{"compound": "HfCuZn", "space_group": "P-62m", "system": "(10-10) slab, d_slab = 17.5 Å", "method": "DFT (r2SCAN)", "surface energy [J/m2]": 2.35}